Calculated properties

When KLiCrO4 in No. 82 is calculated with rSCAN, the calculated band gap is 3.33 eV.
In the lab, SnSe (Pnma) shows a band gap of 0.9 eV (approximate). We ran HSE on orthorhombic tin selenide in No. 62 and found that its calculated band gap is 1.11 eV.
When C12H14Cl4N4O2Pt in No. 2 is calculated with GLLB-SC, the calculated band gap is 3.32 eV.
We ran r2SCAN0 on In2CrO6 in I-42m and found that its calculated band gap is 3.91 eV.